Computed values

Mo substituting for one Al atom in the outermost atomic layer of Al-terminated NiAl(100) by RPBE on rescaled rev-vdW-DF2 geometries (remark: the same calculation in rev-vdW-DF2 missed its lab check on pure metals) → segregation energy (from the like site 5.7 Å deep, negative if this site is favored) -0.40 eV
Os [P63/mmc], Cr on Os's site at the I2 stacking fault on (0001) by PBEsol on r²SCAN geometries (remark: not checked against measurements; the guest's magnetic state differs between sites; this method finds another magnetic state) → segregation energy (on the site nearest the fault plane, negative if bound) 0.153 eV
one Nb_Si substitutional defect in the outermost atomic plane of the MnP-structured RhSi(011) surface with Si termination, lattice parameters b < a < c by rev-vdW-DF2 (remark: this method missed its lab check on pure metals; reference state: a whole plane shifted sideways, so it may depend on the slab's size) → segregation energy (from the like site 4.2 Å deep, negative if this site is favored) -0.17 eV
single Sc-for-Si substitution in the terminating Co/Si plane of CoSi(100) by r²SCAN+rVV10 on rescaled rev-vdW-DF2 geometries (remark: the same calculation in rev-vdW-DF2 missed its lab check on pure metals; the slab may have a lower magnetic state) → segregation energy (from the like site 4.4 Å deep, negative if this site is favored) -1.31 eV
cubic Rh [Fm-3m, no. 225], Rh-site Sc at the energy barrier top for 1/6[11-2] shear on (111) by PBEsol on r²SCAN geometries (remark: not checked against measurements) → segregation energy (on the site near the fault that is lowest in r2SCAN, but not in this method, negative if bound) -0.111 eV
Co/Si-terminated CoSi2(110) with one Co atom 1.9 Å below the surface replaced by Ta, tantalum relaxes away from the ideal site by rev-vdW-DF2 (remark: this method missed its lab check on pure metals; metastable, as the impurity lies lower away from the site; reference state: metastable, as the impurity lies lower away from the site) → segregation energy (from the like site 3.8 Å deep, negative if this site is favored) -0.65 eV
hexagonal Zr [P6_3/mmc, no. 194], substitutional Mn solute on the Zr site at the (0001) deformation fault (I2) by DFT-r2SCAN (remark: not checked against measurements) → segregation energy (on the site nearest the fault plane, negative if bound) -0.066 eV, segregation energy (on the lowest site near the fault, negative if bound) -0.124 eV
CdSe [P63mc], Sc on Cd's site at the I2 stacking fault on (0001), charge +1 by HSE06 on r²SCAN geometries (VASP) (remark: not checked against measurements; uncertain by about 0.01 eV from the potential step across the fault) → segregation energy (on the site nearest the fault plane, negative if bound, from the side of the polar fault on which the guest's energy is lower) 0.054 eV, segregation energy (on the lowest site near the fault, negative if bound, from the side of the polar fault on which the guest's energy is lower) 0.016 eV
cubic C [Fd-3m, no. 227], As_C at the ISF on the (111) plane, 0 charge state, its own carrier present, heavy-doping regime by PBEsol on rescaled r²SCAN geometries (VASP) (remark: not checked against measurements) → segregation energy (on the site nearest the fault plane, negative if bound) -0.275 eV
Ti in place of one N atom 2.1 Å below the TiN(100) surface, Ti relaxes off the site by rev-vdW-DF2 (remark: this method missed its lab check on pure metals; metastable, as a structure with a displaced host atom lies over 1 eV lower; reference state: run without spin, though it may be magnetic) → segregation energy (from the like site 4.3 Å deep, negative if this site is favored) 0.32 eV
hexagonal Ti [P6_3/mmc, no. 194], Ti-site Ta at the energy barrier top for 1/3[-12-10] shear on (10-10) by PBEsol on r²SCAN geometries (remark: not checked against measurements) → segregation energy (on the site nearest the fault plane, negative if bound) -0.183 eV
cubic AlN [F-43m, no. 216], Na in an interstitial site at the intrinsic (111) stacking fault, q = +1 by PBEsol on rescaled r²SCAN geometries (VASP) (remark: not checked against measurements; uncertain by about 0.02 eV from the potential step across the fault) → segregation energy (on the lowest site in the fault, negative if bound, from the side of the polar fault on which the guest's energy is lower) -1.003 eV
Si/Ti-terminated Ti5Si3(0001) with one Ti atom 1.1 Å below the surface replaced by Ga by rev-vdW-DF2 (remark: this method missed its lab check on pure metals; reference state: run without spin, though it may be magnetic) → segregation energy (from the like site 3.8 Å deep, negative if this site is favored) -0.06 eV
cubic Pt [Fm-3m, no. 225], Pt-site V at the energy barrier top for 1/6[11-2] shear on (111) by PBEsol on r²SCAN geometries (remark: not checked against measurements; the reference site may not be converged; this method finds another magnetic state) → segregation energy (on the site nearest the fault plane, negative if bound) 0.022 eV, segregation energy (on the lowest site near the fault, negative if bound) -0.042 eV
InN [P63mc], Sb on In's site at the inversion domain boundary of the type IDB* on (10-10), charge 0 by PBEsol on r²SCAN geometries (remark: not checked against measurements) → segregation energy (on the site nearest the fault plane, negative if bound) 0.064 eV, segregation energy (on the lowest site near the fault, negative if bound) -0.129 eV
hexagonal Ge [P6_3/mmc, no. 194], O_Ge at the (0001) I3 (T2) stacking fault, q = 0 by HSE06 on r²SCAN geometries (VASP) (remark: not checked against measurements) → segregation energy (on the site nearest the fault plane, negative if bound) 0.075 eV, segregation energy (on the lowest site near the fault, negative if bound) 0.048 eV